{"formula": "Pca2_1 Hf₀.₅Zr₀.₅O₂ (100) slab in vacuum (6 cation layers)", "case": "P ∥ c, alternating Hf/Zr planes, 1×2 supercell, unpassivated, 1 Mg_Hf + 1 V_O per 51 Å² cell, dopants in the topmost cation layer of the face with the lower pre-doping vacuum level", "xc": "r2SCAN+rVV10", "remark": "not checked against measurements", "ECN_av(Mg)": 3.8, "average nearest-neighbor bond length of Mg [Å]": 1.934, "average Bader effective charge of Mg [e]": 1.66, "closest Mg-to-O-vacancy distance [Å]": 2.88, "change in bond vectors far from the dopant atoms (mean) [Å]": 0.01}